When Mg2TiGeO6 (R3, no. 146) is calculated with HSEsol (remark: doubtful: it includes the strain energy of another functional's geometry), the energy relative to the composition-weighted average of MgTiO3 and MgGeO3 in their R-3 forms is 25.98 meV atom⁻¹.